DFT results

* wurtzite AlN (P63mc), C on N's site next to Ga on Al's site, charge +1, spin 1, about C1 symmetry, nucleus: N with 3 Al at 1.89 to 1.90 Å and 1 Ga at 1.94 Å, 3.11 Å from the atom with the most spin: r2SCAN on HSE06 geometries e²Qq/h (¹⁴N) 1.46 MHz, net unpaired spin inside the atomic Voronoi polyhedron 0.083 electrons